First-principles data

Task: estimate the rev-vdW-DF2 result for the surface reaction CH3F_ads → CH3_ads + F_ads on CoSi(100), Co/Si termination.
Answer: breaking C-F bond distance at the TS 1.63 Å, absolute value of the transition-state imaginary frequency, frozen slab 414 1/cm, net adsorbate charge at the transition state from Bader analysis -0.33 e and zero-point vibrational energy correction to the forward reaction barrier -0.12 eV

Task: estimate the optB88-vdW//rev-vdW-DF2 result for CH2CHCH2* + O* -> CH2CHCH* + OH* on Rh (111) (remark: the same calculation in rev-vdW-DF2 missed its lab check).
Answer: reaction barrier referenced to the separately adsorbed reactants 1.61 eV

Q: What does r²SCAN on r²SCAN+rVV10 geometries give for the reaction Si-O + H2O → Si-OH + H-O of one molecule with one Si-O bond in CaMgSi2O6 (amorphous) (one scissile bond of 1.7 Å selected for a low-lying transition state, with 5 O around the target Si and 2 Si around the leaving O, whose other bond is at 126° to it) (remark: the same calculation in r2SCAN+rVV10 missed its lab check on reaction energies; a learned potential made the glass; other bonds change too; the search is unsure in glasses with a metal)?
A: The ΔrE relative to the infinitely separated molecule and glass, negative if exoergic is -0.65 eV.

Q: What does ωB97X-D3(BJ) give for gaseous AuF (name: gold monofluoride)?
A: The r(Au-F) is 1.952 Å.

Task: estimate the rev-vdW-DF2 result for HN(CH3)2 adsorbed on Si-terminated t-MoSi2(112).
Answer: shortest N-Si distance (adsorbate N, surface Si) 2.01 Å and adsorbate C–N bond length 1.49 Å

Task: estimate the rev-vdW-DF2 result for an ordered monolayer of the amine C4H11N (R-NH2 → RNH2*, R = butyl) on bare Cu(111) (5.21 molecules per nm², 2 per cell) (remark: this kind of calculation missed its lab check; not every molecule is bonded to the surface).
Answer: coating thickness t (highest atom of the surface before coating to highest atom of the monolayer, H ignored) 7.2 Å

Q: What does B2GP-PLYP-D3(BJ)//ωB97X-D3(BJ) give for the gas-phase dissociative electron attachment e⁻ + MoCpBr → MoBr + Cp⁻ (remark: not checked against measurements)?
A: The thermochemical onset at 0 K is 2.24 eV.

Q: What does HSE06 on r²SCAN geometries give for an O atom (bonded to 3 Ga; 2.50 Å from the defect) at an O vacancy holding two H (charge +2; as one H on metal and a hydroxyl; the missing O was bonded to 4 Ga; nearest metals Ga at 1.8 Å, Ga at 2.1 Å, Ga at 2.2 Å, Ga at 2.4 Å and Ga at 3.3 Å) in amorphous Ga2O3 (remark: such values missed their lab check; a learned potential made the glass)?
A: The C_Q(¹⁷O) is -4.92 MHz.